* tetragonal Au3Ta2 (I4/mmm, tetragonal): DFT (r2SCAN) mean density of states in a window of roughly ±0.2 eV centred on E_F 0.547 states/eV per atom